Simulation summary

According to r²SCAN+D3(BJ), Lu$_4$N$_2$Te$_2$Se (C2/m, monoclinic) has a formation energy per atom of -1.87 eV atom⁻¹.
At the PBEsol level, Pd2Ni4Zn5Cd (I4/mmm) shows an electronic density of states near the Fermi level (within about 0.4 eV) of 0.362 states/eV per atom, a G$_{VRH}$ of 56.71 GPa, a polycrystalline Young's modulus (Hill) of 152.4 GPa, an ω$_{max}$(Γ) of the simulation cell of 242.7 cm-1, a mixing energy relative to PdNi$_2$Zn$_3$ and PdNi$_2$Cd$_3$ in the P4/mmm structure of 21.00 meV per atom and a Poisson's ratio ν$_H$ in the Hill approximation of 0.344.